Simulation summary

Task: estimate the r2SCAN+rVV10 result for one NO molecule on free-standing monolayer h-BN with a triangular nine-atom hole (six B and three N) whose 9 rim atoms each carry one H (at the penetration transition state).
Answer: harmonic wavenumber ν̃ of the highest-frequency guest mode (rigid membrane) 1948 cm^-1, frozen-sheet ν̃_harm of the 2nd highest guest mode 132 cm^-1 and imaginary frequency along the path in the rigid-sheet approximation 122 cm^-1

Q: What does r2SCAN+rVV10 give for one Xe atom on free-standing monolayer h-BN with a four-atom hole (one N and its three neighbours) whose 6 rim atoms are replaced by O (at the transition state for passing through)?
A: The harmonic wavenumber ν̃ of the highest-frequency guest mode (rigid membrane) is 159 cm^-1 and the frozen-sheet ν̃_harm of the 2nd highest guest mode is 152 cm^-1.

Q: What does r2SCAN+rVV10 give for one Ar atom on free-standing monolayer h-BN with a ten-atom hole (two fused rings) whose 8 rim atoms each carry one H (penetration transition state, optimized defect has two distinct faces, one denoted upper)?
A: The harmonic wavenumber ν̃ of the highest-frequency guest mode (rigid membrane) is 142 cm^-1 and the frozen-sheet ν̃_harm of the 2nd highest guest mode is 109 cm^-1.

Task: estimate the r2SCAN+rVV10 result for a single F atom on freestanding 1L h-BN with one V_B defect (at the penetration transition state).
Answer: harmonic wavenumber ν̃ of the highest-frequency guest mode (rigid membrane) 716 cm^-1 and frozen-sheet ν̃_harm of the 2nd highest guest mode 409 cm^-1

Task: estimate the r2SCAN+rVV10 result for one O atom on unsupported pristine monolayer MoS2 in the 1H phase (at the penetration transition state) (remark: bonds of the sheet break open).
Answer: harmonic wavenumber ν̃ of the highest-frequency guest mode (rigid membrane) 726 cm^-1, frozen-sheet ν̃_harm of the 2nd highest guest mode 479 cm^-1 and harmonic wavenumber of the guest with the sheet held still (3rd highest mode, negative if imaginary) -249 cm-1

Task: estimate the r2SCAN+rVV10 result for the system of one NH3 molecule and an unsupported graphene layer with a naphthalene-like C10 unit cut out and each of the 8 rim atoms functionalized with one H (at the penetration transition state).
Answer: harmonic wavenumber ν̃ of the highest-frequency guest mode (rigid membrane) 3611 cm^-1, frozen-sheet ν̃_harm of the 2nd highest guest mode 3588 cm^-1, fixed-sheet ν̃_harm of the 3rd highest guest mode 3466 cm^-1, ω_harm of the guest (frozen membrane, 4th highest mode) 1657 cm^-1, ω_harm of the guest (frozen membrane, 5th highest mode) 1642 cm^-1 and ω_harm of the guest (frozen membrane, 6th highest mode) 1055 cm^-1

Task: estimate the r2SCAN+rVV10 result for one Ne atom on free-standing monolayer 1H-WSe2 with two Se vacancies, one in each face and as close as they can be (at the penetration transition state) (remark: bonds of the sheet break open; new bonds form within the sheet).
Answer: harmonic wavenumber ν̃ of the highest-frequency guest mode (rigid membrane) 268 cm^-1 and frozen-sheet ν̃_harm of the 2nd highest guest mode 171 cm^-1

Task: estimate the r2SCAN+rVV10 result for one C atom on free-standing monolayer h-BN with a single B vacancy (at the transition state for passing through).
Answer: harmonic wavenumber ν̃ of the highest-frequency guest mode (rigid membrane) 1146 cm^-1, frozen-sheet ν̃_harm of the 2nd highest guest mode 1143 cm^-1 and harmonic wavenumber of the guest with the sheet held still (3rd highest mode, negative if imaginary) -260 cm-1

Q: What does r2SCAN+rVV10 give for a lone Cl atom on a substrate-free pristine SiO2 bilayer with a hexagonal lattice (at the penetration transition state)?
A: The harmonic wavenumber ν̃ of the highest-frequency guest mode (rigid membrane) is 226 cm^-1 and the frozen-sheet ν̃_harm of the 2nd highest guest mode is 207 cm^-1.

Task: estimate the r2SCAN+rVV10 result for one Si atom on free-standing monovacancy (V_C) graphene (at the penetration transition state) (remark: within the noise).
Answer: harmonic wavenumber of the guest with the sheet held still (3rd highest mode, negative if imaginary) -58 cm-1

Task: estimate the r2SCAN+rVV10 result for one N atom on unsupported pristine monolayer WS2 in the 1H phase (at the penetration transition state) (remark: bonds of the sheet break open).
Answer: harmonic wavenumber ν̃ of the highest-frequency guest mode (rigid membrane) 824 cm^-1, frozen-sheet ν̃_harm of the 2nd highest guest mode 561 cm^-1 and fixed-sheet ν̃_harm of the 3rd highest guest mode 425 cm^-1